Simulation summary

CH$_3$CH$_2$I* dissociation to CH$_2$CH$_2$I* + H* on CH$_2$CHCHCH$_2$/Ru(0001) with 2.0 CH$_2$CHCHCH$_2$ species/nm², supercell area of 1.02 nm²; harmonic transition-state theory on rev-vdW-DF2 (remark: this method missed its lab check on clean surfaces' barriers; the saddle is mainly another motion than the bond's breaking; further bonds break past the saddle); log10 of the rate constant of the forward reaction in s⁻¹ at 200 °C: 11.1; log10 of the rate constant of the forward reaction in s⁻¹ at 300 °C: 11.4; log10 of the rate constant of the forward reaction in s⁻¹ at 400 °C: 11.5